Simulation summary

According to r2SCAN+rVV10, CuIn2AsTe2 in I-4m2, No. 119 has a lattice thermal conductivity in its best direction at 300 K by the Boltzmann equation in r2SCAN of 9.74 W/(m K). According to Boltzmann equation in PET-MAD, on a structure that the potential relaxed and DFT didn't, with La's mass set to 175, lanthanum stannate in Fd-3m, No. 227 (temperature: 300, mass of: La, mass: 175.0) has a mean lattice thermal conductivity at 300 K by the Boltzmann equation in a learned potential, with one element's mass changed of 5.31 W/(m K), a lattice thermal conductivity in its best direction at 300 K by the Boltzmann equation in a learned potential, with one element's mass changed of 5.31 W/(m K), a lattice thermal conductivity in its worst direction at 300 K by the Boltzmann equation in a learned potential, with one element's mass changed of 5.31 W/(m K), a ratio of the best direction's lattice thermal conductivity to the worst's at 300 K by the Boltzmann equation in a learned potential, with one element's mass changed of 1.00, a mean lattice thermal conductivity with one isotope of each element at 300 K by the Boltzmann equation in a learned potential, with one element's mass changed of 5.33 W/(m K) and a mean width of the phonons, as a share of their frequency, at 300 K by the Boltzmann equation in a learned potential, with one element's mass changed of 2.00 %. According to DFT-r2SCAN, a (010)-oriented Ag2AsSe3 surface in P-1, No. 2 has an ionization energy of 5.35 eV. At the r2SCANh level, AgMg2GaS4 in I-42m, No. 121 shows a magnetic moment of 0.00 μB per atom.